Relaxed structures from a DFT study of the gas-phase reaction Mo(cyclo[CH2CHCHCHCHCHCH])(CO)2 + Si(OH)3(Si(OH)3) → Mo(cyclo[CH2CHCHCHCHCHCH])(Si(OH)3)2(CO)2; second reactant: a molecular model of an oxygen vacancy, surface modeled: silica

They can include metastable forms and fragments. Learned potentials proposed many of the starting structures.

A free molecule (9 C, 14 H, 1 Mo, 8 O and 2 Si atoms, singlet), relaxed in ωB97X-D3(BJ):
34
pbc="F F F"
Mo 0.553 0.086 0.278
C -0.49 -0.753 2.186
H -0.711 -1.803 2.384
C -1.459 -0.066 1.406
H -2.326 -0.657 1.108
C -1.39 1.257 0.866
H -2.147 1.483 0.11
C -0.339 2.15 1.027
H -0.337 3.002 0.343
C 0.562 2.218 2.242
H -0.018 2.396 3.165
H 1.249 3.066 2.121
C 1.371 0.941 2.337
H 2.441 1.034 2.539
C 0.804 -0.306 2.583
H 1.468 -1.102 2.934
C 2.036 -1.216 0.089
O 2.928 -1.936 0.012
C 1.841 1.233 -0.739
O 2.607 1.901 -1.265
O 0.391 -2.55 -2.179
H 0.601 -1.82 -2.787
Si -0.278 -2.04 -0.766
O -1.957 -2.049 -0.895
H -2.303 -2.936 -1.052
O -0.023 -3.338 0.253
H 0.689 -3.919 -0.036
O -0.433 2.308 -2.15
H -1.225 2.636 -2.59
Si -0.438 0.648 -1.969
O -2.039 0.329 -2.264
H -2.32 -0.547 -1.951
O 0.472 0.018 -3.231
H 0.222 0.329 -4.108

The reactants' complex (9 C, 14 H, 1 Mo, 8 O and 2 Si atoms, singlet), relaxed in ωB97X-D3(BJ):
34
pbc="F F F"
Mo 0.577 0.548 0.441
C 0.417 -0.584 2.428
H 0.453 -1.667 2.58
C -0.874 -0.062 2.14
H -1.697 -0.781 2.139
C -1.216 1.295 1.81
H -2.227 1.404 1.4
C -0.395 2.402 1.733
H -0.837 3.309 1.31
C 0.937 2.539 2.443
H 1.385 3.502 2.162
H 0.8 2.552 3.54
C 1.878 1.423 2.015
H 2.924 1.704 1.861
C 1.676 0.068 2.364
H 2.546 -0.593 2.389
C 1.766 1.705 -0.668
O 2.524 2.363 -1.229
C 1.515 -0.882 -0.428
O 2.098 -1.742 -0.973
O -1.086 0.705 -1.075
H -1.537 1.552 -1.167
Si -0.949 -0.234 -2.475
O -2.251 0.183 -3.379
H -2.863 -0.537 -3.569
O 0.358 0.241 -3.33
H 1.227 0.071 -2.953
Si -1.094 -2.464 -1.829
O 0.095 -3.427 -2.41
H 0.969 -3.294 -2.02
O -1.259 -2.583 -0.2
H -0.809 -1.884 0.296
O -2.479 -2.948 -2.572
H -2.571 -3.885 -2.775
